Crystal  Symmetry  Case  Method  Remark  Result
splitting of gaseous SiBr⁻ into a neutral silicon atom and a singly charged bromine anion  -  -  ωB97M-V//ωB97X-D3(BJ)  not checked against measurements  E_diss at 0 K 1.74 eV
amorphous SiO2 with 4.1×10¹⁴ OH/cm²  -  reaction MoOF4 → MoOF3* + F* at a full inhibitor layer of (dimethylamino)trimethylsilane (bound by SiMe3(NMe2) + H* → SiC3H9* + C2H7N; 2.8 per nm²), less one molecule per cell,, in-plane cell area 1.45 nm², pressure of the gas 10 Pa  transition-state theory on r²SCAN+rVV10  not checked against measurements; an unconfirmed saddle; one patch of a glass that a learned potential made; the slab has a lower form; with estimated vibrations  log10 of the forward prefactor in s⁻¹ at 400 °C, with the adsorbed state as the initial state 12.4; log10 k_fwd (k_fwd in s⁻¹, adsorbed reactant) at 400 °C 5.6
m-HfO2  -  hafnium vacancy adjacent to silicon substituting for hafnium, charge -3, spin 1/2, about C1 symmetry, nucleus: Si with 4 O at 1.58 to 1.72 Å and 1 Hf at 2.84 Å, part of the defect, 3.41 Å from the atom with the most spin  HSE06  -  integrated spin magnetization in the atom's Voronoi volume 0.000 electrons
gas-phase ion-pair formation e⁻ + TeMe → Te⁻ + CH3⁺ + e⁻  -  -  CCSD(T)//ωB97X-D3(BJ)  not checked against measurements  thermochemical threshold Eth(0 K) 10.13 eV
wurtzite CoO(0001) with 5.7 bridging OH per nm² (a model of cobalt's native oxide) versus amorphous SiO2 with 4.1 OH per nm²  -  initial uptake of tricarbonyl(trimethylenemethane)ruthenium with no inhibitor, precursor at 10 Pa  transition-state theory on HSE06-D3(BJ)//r²SCAN+rVV10 (no better than guessing on published processes)  r2SCAN+rVV10 missed its lab check on sticking probabilities; first steps on ideal surfaces, not a film's selectivity; one patch of a glass that a learned potential made; the limits are for a further step that takes 1 s or no time; the reference surface relaxed to a lower form; the slab has a lower form; this approach missed its lab check on selectivity; uptake on oxidised Co is rough  lower bound of log10 of the oxidized-Co-to-SiO2 uptake-rate ratio at 150 °C -7.4; lower bound of log10 of the oxidized-Co-to-SiO2 uptake-rate ratio at 250 °C -5.3; lower bound of log10 of the oxidized-Co-to-SiO2 uptake-rate ratio at 350 °C -3.7; upper limit of log10 of the uptake rate on oxidized Co over that on SiO2 at 150 °C -2.7; upper limit of log10 of the uptake rate on oxidized Co over that on SiO2 at 250 °C 0.1; upper limit of log10 of the uptake rate on oxidized Co over that on SiO2 at 350 °C 2.3
gas-phase dissociative electron attachment e⁻ + BMe2(O2CH) → BMe(O2CH)⁻ + CH3  -  -  ωB97M-V//ωB97X-D3(BJ)  not checked against measurements  thermochemical threshold Eth(0 K) 2.77 eV
H2_ads → 2 H_ads on Ru(0001) (preadsorbed acac, 1.9 nm⁻²)  -  1.59 nm² cell, acac: acetylacetonate  harmonic transition-state theory on RPBE//rev-vdW-DF2  an adsorbed state may be short-lived  log10 of the forward rate constant in s⁻¹ at 200 °C 12.8; log10 of the forward rate constant in s⁻¹ at 300 °C 12.9; log10 of the forward rate constant in s⁻¹ at 400 °C 13.0
aqueous conversion of [Al(C2H5O7P2)(H2O)4] (octahedral, singlet, ligand bound by 2 phosphoryl O, protonated at alcohol O and phosphoryl O) to [Al(C2H6O7P2)(OH)(H2O)3] (octahedral, singlet, ligand bound by 2 phosphoryl O, protonated at alcohol O and phosphoryl O ×2)  -  balanced by liquid water; ligand, in any protonation state: 1-hydroxyethane-1,1-diphosphonate  LC-ωPBE-D3(BJ)/SMD//B3LYP-D4 with no outer waters  not checked against measurements  ΔG°(25 °C) 5.9 kJ/mol
the reaction CuCl* → Cu* + Cl* on Al-terminated θ-CuAl2(001)  -  -  harmonic transition-state theory on r²SCAN+rVV10//rev-vdW-DF2  the same calculation in rev-vdW-DF2 missed its lab check on barriers; the surface itself rearranges; no saddle, as the path falls straight to the products  log10 of the forward rate constant in s⁻¹ at 200 °C 12.4; log10 of the forward rate constant in s⁻¹ at 300 °C 12.4; log10 of the forward rate constant in s⁻¹ at 400 °C 12.4; log10 of the backward rate constant in site⁻¹ s⁻¹ at 300 °C and unit coverages 11.7; log10 of the fraction of gas-phase collisions with the surface that lead to reaction at 300 °C 0.0
Si-I  -  vacancy adjacent to a substitutional carbon atom, charge +1, spin 1/2, about C3v symmetry, nucleus: Si with 4 Si at 2.35 to 2.41 Å, 3.75 Å from the atom with the most spin, mean of 6 alike  HSE06  sensitive to the k-mesh  integrated spin magnetization in the atom's Voronoi volume 0.011 electrons; integrated s spin density inside the atomic PAW sphere 0.001 electrons; p-projected spin magnetization within the atom's PAW sphere 0.004 electrons
clean TiN(100)  -  reaction [C2H5O]* + MoF6 → F* + [C2H5O]MoF5 at a full inhibitor layer of ethanol (bound by EtOH → C2H5O* + ½ H2; 6.7 per nm²), in-plane cell area 1.78 nm², pressure of the gas 10 Pa  transition-state theory on r²SCAN+rVV10  not checked against measurements; each molecule is taken to wait as the bound ion; from a constrained structure, not a true saddle; its electronic state is in doubt; the adsorbed precursor is ionized, so this holds only at about one per cell; with estimated vibrations  Arrhenius activation energy referenced to the adsorbed state at 400 °C 0.92 eV; log10 of the forward prefactor in s⁻¹ at 400 °C, with the adsorbed state as the initial state 10.8; log10 k_fwd (k_fwd in s⁻¹, adsorbed reactant) at 400 °C 3.9
wurtzite GaN  P63mc  Mg on Ga's site next to a vacancy of N, charge +1, spin 1/2, about Cs symmetry, nucleus: Ga with 4 N at 1.93 to 2.00 Å, 5.29 Å from the atom with the most spin, mean of 2 alike  HSE06  this charge is never the stable one; rough, as it's sensitive to the k-mesh; the isotropic part lacks core polarization  A_iso(⁶⁹Ga) 16.3 MHz; b(⁶⁹Ga) (axial hf term, A∥ = a + 2b) 1.56 MHz
gas-phase dissociation GeH3(OiPr)⁺ → GeH2(OiPr) + H⁺  -  -  ωB97M-V//ωB97X-D3(BJ)  not checked against measurements  E_diss at 0 K 7.71 eV
β-N4Si3  P6_3/m  gold substituting for silicon, charge -2, spin 1/2, about C1 symmetry, nucleus: Si with 4 N at 1.65 to 1.75 Å, 3.17 Å from the atom with the most spin  HSE06  the isotropic part lacks core polarization  Si-29 contact hyperfine constant 3.94 MHz; anisotropic part b of the silicon-29 hyperfine interaction (where A∥ = a + 2b) -0.63 MHz
LaRhSi  P213  r2SCAN structure  LAK + Boltzmann transport with a constant mean free path  the same calculation in r2SCAN missed its lab check  ordinary RH (295 K, B → 0) 10.9 ×10⁻¹⁰ m³/C
the gas-phase reaction TiCp2F2 → TiCp2F + F  -  -  ωB97M(2)//PBE0-D3(BJ)  -  bond dissociation energy at 298 K (as an enthalpy) 462.8 kJ/mol
amorphous indium gallium zinc oxide with an atomic ratio of In:Ga:Zn = 2:2:1  -  O atom (bonded to 2 In, 1 Ga and 1 Zn at 1.84 to 2.60 Å), defect-free quenched configuration #7  LAK on r²SCAN geometries  such values missed their lab check; a learned potential made the glass; the sign means little, as η is near 1  ¹⁷O quadrupole coupling constant (C_Q) -4.10 MHz
hexagonal BN  -  magnesium at an interstitial site  HSE06  a lower state may be missing; the carriers may be the host's own; this method missed its lab check on levels  zero-phonon line (ZPL) for hole capture at q = +1 3.88 eV; reorganisation energy λ for hole capture by a centre of charge +1 1.16 eV; mean phonon energy Eph for capture of a hole by the +1 charge state 105 meV; lower limit on the Huang–Rhys factor for hole capture by a center of charge +1 11.0; classical energy barrier for hole capture by multiphonon emission at charge +1 1.59 eV; photoluminescence peak energy for radiative recombination of a valence-band hole with the defect in charge state +1 2.72 eV
Cl_Si substitutional defect at the (110) twin boundary of MnP-type NiSi  -  solute coverage of 2.94 nm⁻²  r2SCAN  -  shortest chlorine-nickel distance 2.30 angstrom; shortest chlorine-silicon distance 2.85 angstrom; net atomic charge of the Cl solute from Bader analysis -0.58 e; expansion normal to the boundary relative to the clean boundary 0.19 angstrom
second intermediate in the aqueous oxidation of the Ge-Si bond of Ge(OH)2F-SiH3 (a cluster model of SiGe) by HO2⁻  -  3 further explicit waters, etchant at 1 mol/L, multistep oxidation; at this point: with the bond whole  B3LYP-D4/C-PCM  -  length of the Ge–Si bond to the leaving group 2.460 angstrom
parallel-aligned bilayer H-MoTe2 during the sliding transition from AbA-BcB to AbA-CaC  -  P⊥ = 4 GPa, sites bottom → top, anions uppercase  LDA  not checked against measurements  formation energy of a shear domain wall within the FK model 1.658 eV/nm; tensile domain wall energy (Frenkel-Kontorova model) 2.637 eV/nm; tensile soliton width (Frenkel-Kontorova model) 3.03 nm
Cl⁻ formation from gas-phase MoO2Cl(OH)⁻ by neutral loss of MoO2(OH)  -  -  ωB97M-V//ωB97X-D3(BJ)  not checked against measurements  E_diss at 0 K 2.82 eV
AlRh  Pm-3m  unsupported 0.74-nm-thick nanosheet with (100) faces, made, 5-atomic-layer slab with two Al-terminated surfaces  PBEsol on rescaled r²SCAN geometries  functionals differ widely on its moments  Fermi-level DOS per atom 0.804 states/(eV atom)
tungstenite (S2W)  P6_3/mmc  chlorine substituting for sulfur, 2H polytype, at the measured lattice, charge +1, atom: W with 5 S at 2.39 to 2.40 Å and 1 Cl at 2.47 Å, 2.5 Å from the defect  r2SCAN  -  ground-state q_Bader(W) 1.35 e; Bader charge difference Δq of W (defective minus pristine crystal) -0.01 e